Q: What does MACE-MPA-0 (machine-learned potential) give for monoclinic NaAgAlBS4 (C2, #5) (remark: doubtful: the cell and its end members may not have kept one structure)?
A: The alloy formation enthalpy from the I-4 parent compounds Ag2AlBS4 and Na2AlBS4 is 14.61 meV atom⁻¹.